Simulation summary

Within RPBE, Pd diffusion along the Σ7 (21-30)[0001] symmetric tilt grain boundary in hcp Ru (remark: the same calculation in r2SCAN missed its lab check) is found to have an E_seg relative to the most stable bulk Ru site (negative = bound) of -0.79 eV.